O-site N dopant in low-density a-InGaZnO4 (4.75 g/cc), on a threefold O site with In neighbors at 2.11, 2.14 and 2.26 Å in the pristine host, Fermi energy at the conduction band edge, with respect to ½N2 and ½O2 / HISS (remark: a learned potential made the glass; not checked against measurements, and a related check on crystals missed; a single hole may be bound too weakly; one site in one model) / E_form, charge state 0 4.58 eV
gaseous Mo(NH2)4, name: tetraamidomolybdenum / binary-encounter-Bethe (BEB) theory on Hartree-Fock orbitals with an ωB97M-V threshold (remark: not checked against measurements; Hartree-Fock's electronic state may differ from DFT's) / electron-impact total ionization cross section (TICS) at 50 eV 15.7 Å² / electron-impact total ionization cross section (TICS) at 70 eV 16.6 Å² / electron-impact total ionization cross section (TICS) at 100 eV 16.2 Å² / electron-impact total ionization cross section (TICS) at 200 eV 13.0 Å² / electron-impact total ionization cross section (TICS) at 500 eV 7.73 Å² / electron-impact total ionization cross section (TICS) at 1000 eV 4.71 Å²
the gas-phase addition MoO2F2 + BCl3 → MoO(BCl2O)ClF2 / r2SCAN-D4//ωB97X-D3(BJ) (remark: not checked against measurements) / enthalpy of reaction at 298 K -90.0 kJ/mol
YAG (Y3Al5O12) (space group Ia-3d), interstitial W / r²SCAN / r_min(W–O), charge state q = +6 1.79 Å / r_min(W–O), charge state q = +5 1.85 Å / r_min(W–O), charge state q = +4 1.90 Å / r_min(W–O), charge state q = +1 2.09 Å / r_min(W–O), charge state q = 0 2.15 Å
aqueous conversion of [WO(HO2)(H2O2)(O2)(OH)] (roughly pentagonal bipyramidal, singlet, ligand bound by 3 O and 2 OH, protonated at O and coordinated O ×2) to [WO(HO2)2(O2)(H2O)] (pentagonal bipyramidal, singlet, ligand bound by 4 O and 1 OH, protonated at O and coordinated O), balanced by liquid water; ligand, in any protonation state: peroxide / r2SCAN-D4/SMD//B3LYP-D4 with no outer waters (remark: not checked against measurements) / standard Gibbs energy change at 25 °C -2.3 kJ/mol
B1-phase AlN with Ca occupying 25% and V occupying 12.5% of cation sites, cell and ions relaxed to zero stress, single Al30Ca12V6N48 SQS cell / r²SCAN (remark: not checked against measurements) / unit-cell dimension a 4.371 Å
oxygen vacancy near the a-HfO2/a-InGaZnO4 interface, d = 5.2 Å from interface 2 into a-InGaZnO4, first shell 1 Ga / 2 In / HSE (remark: one site in one model; this method missed its lab check) / isotropic 115In hyperfine splitting constant of the atom bearing the most spin density, in the +1 charge state 5339.9 MHz
BiScO3 (defect pyrochlore), fully optimized at 0 GPa / HSE06 on r2SCAN+rVV10 geometries (remark: not checked against measurements; the defect-pyrochlore cell is partly reconstructed; the defect-pyrochlore cell's phonons weren't tested) / energy with the perovskite phase taken as zero 457.5 meV per formula unit
Na on Ta's site in amorphous TaN, mean over sites / RPBE on r2SCAN geometries (remark: not checked against measurements; a learned potential made the glass; only 1 site gave a value; sites were chosen for an easy hop of the host's atom) / attractive interaction energy with a neighbouring Ta vacancy (negative if repulsive) -0.13 eV / E_m into a neighbouring V_Ta 0.09 eV / difference in vacancy-mediated diffusion activation energy from Ta self-diffusion, taken as barrier difference less vacancy binding energy -0.88 eV
gas-phase dissociative ionization e⁻ + VO(OMe) → V(OMe)⁺ + O + 2 e⁻ / B2GP-PLYP-D3(BJ)//ωB97X-D3(BJ) (remark: not checked against measurements) / thermochemical threshold E_th(0 K) 13.04 eV
one Ar atom on free-standing monolayer 1H-WS2 with two S vacancies, one in each face and as close as they can be, transition-state structure for through-plane transport / r2SCAN+rVV10 (remark: bonds of the sheet break open; new bonds form within the sheet; an electronic state is unsure) / max. harmonic vib. freq. of the guest (frozen host) 312 1/cm / 2nd highest harmonic wavenumber of the guest with the sheet frozen 240 1/cm
alpha-quartz SiO2, oxygen vacancy next to substitutional hafnium on the silicon site (V_O–Hf_Si), spin state with total moment 1 μB for defect charge +1 and 0 μB for defect charge 0 / HSE (remark: one charge is never the lowest (negative U); such values missed their lab check) / emission FWHM at 0 K for electron capture in charge state +1 0.70 eV / emission FWHM at 0 K for hole capture in charge state 0 0.66 eV
non-crystalline In–Ga–Zn oxide with [In]:[Ga]:[Zn] = 5:1:6, O atom (bonded to 1 In and 2 Zn; 2.98 Å from the defect) at interstitial H (charge +1; as a hydroxyl; nearest metals Zn at 2.4 Å, Zn at 2.5 Å, In at 2.5 Å, Zn at 2.5 Å and Ga at 2.6 Å) / LAK on r2SCAN geometries (remark: such values missed their lab check; a learned potential made the glass; the sign means little, as η is near 1) / C_Q(¹⁷O) -1.96 MHz
B2 ScRu (space group Pm-3m), r2SCAN structure / LAK + Boltzmann transport with a constant relaxation time (remark: the same calculation in r2SCAN missed its lab check on Hall coefficients for a constant mean free path) / initial slope dρ_H/dB of the ordinary Hall resistivity at 295 K (negative if electron-like) 0.477 ×10⁻¹⁰ m³/C
gaseous CrOBr2⁺, doublet, cation of: dibromooxochromium / ωB97X-D3(BJ) / Cr–O separation 1.499 Å / center-to-ligand Cr-Br separation 2.191 Å / bond angle ∠(Br–Cr–Br) 115 ° / θ(Br–Cr–O) 115 °
TiCl4 adsorbed on monolayer MoSe2 (freestanding), intact molecule, surface coverage 0.66 nm^-2 / r2SCAN+rVV10 / shortest adsorbate-surface Ti(ads)···Se(surf) contact (non-bonded) 3.96 Å / maximum adsorption-induced Ti–Cl bond length change 0.004 Å
amorphous In-Ga-Zn oxide (In:Ga:Zn = 2:1:1), Zn atom (bonded to 4 O; 3.62 Å from the defect) at an O vacancy (charge 0; the missing O was bonded to 1 In and 2 Ga; nearest metals In at 1.5 Å, Ga at 1.7 Å, Ga at 2.8 Å, Zn at 3.2 Å and Zn at 3.3 Å) / LAK on r2SCAN geometries (remark: such values missed their lab check; a learned potential made the glass) / QCC C_Q for Zn-67 -22.8 MHz
Ru/Si-terminated RuSi(110) (CsCl structure) with one Si atom at a depth of 2.1 Å replaced by Cl / rev-vdW-DF2 (remark: this method missed its lab check on pure metals) / ΔE for host + HCl(g) → host with Cl replacing one Si + ½ H2(g) + Si(s) 4.27 eV / energy change on moving the impurity to this site from an equivalent site 4.2 Å below the surface -0.38 eV
clean Mo(110), reaction Ru(EtCp)2 → Ru(EtCp)* + EtCp* (Ru(EtCp)2 = bis(ethylcyclopentadienyl)ruthenium) at a full inhibitor layer of 3-hexyne (bound by hexyne → C6H9* + ½ H2; 3.3 per nm²), 1.54 nm² periodic slab, gas held at 10 Pa / transition-state theory on rev-vdW-DF2//r2SCAN+rVV10 (remark: not checked against measurements; from a constrained structure, not a true saddle; the final products' energy is unknown; the inhibitors move aside, over an unknown barrier; with estimated vibrations) / log10 of the net rate per site in s⁻¹ at 150 °C, ignoring competing reactions -66.5 / log10 of the net rate per site in s⁻¹ at 250 °C, ignoring competing reactions -54.1 / log10 of the net rate per site in s⁻¹ at 350 °C, ignoring competing reactions -45.6
dissociation of adsorbed C2H6 into adsorbed C2H5 and H on Ru(0001) / RPBE//rev-vdW-DF2 (remark: the reactant is unbound in this method, so this means little) / energy barrier for the surface reaction from the adsorbed initial state 0.86 eV
β-ZrF4 (100) facet, reaction Zr(CF3COO)* + 3 F* → Zr vacancy + ZrF3(CF3COO)(g) at a top Zr atom (originally bonded to 6 F), simulation cell with a 1.54 nm² cross-section parallel to the surface / rev-vdW-DF2//r2SCAN+rVV10 (remark: not checked against measurements) / etch product desorption energy 3.11 eV
Ca-doped rocksalt ZnO with 8.33% of the cation sites substituted, cell and ions relaxed to zero stress, single Zn44Ca4O48 SQS cell / r²SCAN (remark: the same calculation in r2SCAN+rVV10 missed its lab check) / energy relative to the wurtzite-type (B4) structure 164.1 meV per formula unit
clean W(110), surface W atom (bonded to 10 W, and to Si and Cl of the adsorbate; 0.1 Å above the adsorbate-free surface's top heavy atom) beside reacted Si(nPr)Cl3 (split into C3H7Si (on W) and 3 × Cl (on W)), 0.88 nm⁻² coverage / r2SCAN+rVV10 (remark: other products may be lower) / W-W bond length (min) 2.69 Å / longest W–W bond 3.32 Å / length of the W-Si bond to the adsorbed species 2.47 Å / length of the W-Cl bond to the adsorbed species 2.59 Å
a-Si3N4 with 4.3 NH2/nm² and 4.3 NH/nm², reaction [CHO2]* + HfCl4 → Cl* + [CHO2]HfCl3 at a full inhibitor layer of HCOOH (bound by HCOOH + NH2* → CHO2* + NH3; 4.3 per nm²), less one molecule per cell,, cell footprint 1.16 nm² / ωB97M-V//r2SCAN+rVV10 (remark: not checked against measurements; an unconfirmed saddle; its edge-sharing tetrahedra may be unusually reactive; one patch of a glass that a learned potential made; the slab has a lower form) / saddle-point energy relative to the isolated reactants -0.43 eV / activation barrier from the adsorbed state 1.24 eV
reaction SiCH3* → CH3* + Si* on Si-terminated C49-TiSi2(021) (axes a < c < b) / harmonic transition-state theory on RPBE//rev-vdW-DF2 / log10(k_f/s⁻¹) at 200 °C -3.6 / log10(k_f/s⁻¹) at 300 °C -0.7 / log10(k_f/s⁻¹) at 400 °C 1.4 / log10(k_rev/s⁻¹) at 300 °C, per site at unit coverages 1.5
adsorbed CH3CCN(CH3)CH3 on Al/Ni-terminated NiAl(110) / detailed balance with unit sticking on r2SCAN+rVV10//rev-vdW-DF2 (remark: the same calculation in rev-vdW-DF2 missed its lab check on binding energies) / log₁₀ of the desorption rate coefficient in s⁻¹ at 200 °C -6.7 / log₁₀ of the desorption rate coefficient in s⁻¹ at 300 °C -2.1 / log₁₀ of the desorption rate coefficient in s⁻¹ at 400 °C 1.1
pair of neutral Xe and Pt atoms in vacuum, state: lowest found, energy reference: free atoms / scalar-relativistic Hartree-Fock (remark: not checked against measurements) / two-body interaction energy at 0.4 Å separation 8915.0 eV / two-body interaction energy at 0.45 Å separation 6225.4 eV / two-body interaction energy at 0.5 Å separation 4507.3 eV / two-body interaction energy at 0.6 Å separation 2528.9 eV / two-body interaction energy at 0.7 Å separation 1470.5 eV / two-body interaction energy at 0.8 Å separation 884.6 eV
wurtzite-structure AlN containing 12.5 at.% magnesium and 12.5 at.% germanium relative to total cations, zero external stress, random alloy modelled by one Al36Mg6Ge6N48 SQS, no domain walls / r²SCAN (remark: not checked against measurements) / e33 piezoelectric coefficient 1.36 C m⁻² / e31 piezoelectric coefficient -0.55 C m⁻² / e15 piezoelectric coefficient -0.31 C m⁻² / piezoelectric stress constant e31,f of a clamped thin film -0.94 C m⁻²
otherwise hydrogen-covered 4H-SiC(000-1), reaction SiCl2(g) + CH3* → CH2(SiHCl2)* (insertion in a surface bond) at a surface C atom, neighbouring C site occupied by H, cell area 0.98 nm² / HSE06-D3(BJ)//r2SCAN+rVV10 (remark: not checked against measurements) / pre-reaction adsorption energy, negative when bound -0.47 eV / E_rxn (product vs. separated reactants) -1.73 eV
single-layer GaS stacked on polar single-layer Ga2S3 with the α-In2Se3 structure, commensurate 1×1 on 1×1 cell with the polar layer strained, its dipole moment away from GaS, contact on its octahedrally coordinated side / optB86b-vdW (remark: not checked against measurements) / valence band edge E_v relative to the vacuum above the top surface -6.307 eV / E_CBM w.r.t. the vacuum above the top surface -5.082 eV
SiHCl3 adsorbed on a freestanding MoS2 monolayer with one S vacancy per 16 top-layer S sites, intact molecule, surface coverage 0.72 nm^-2 / ωB97M-V//r2SCAN+rVV10 (remark: not checked against measurements) / adsorption energy (negative if bound) -0.52 eV
the gas-phase dissociative ionization e⁻ + NiCl2(AsH3) → NiCl(AsH3) + Cl⁺ + 2 e⁻ / CCSD(T)//ωB97X-D3(BJ) (remark: not checked against measurements) / thermochemical threshold E_th(0 K) 15.77 eV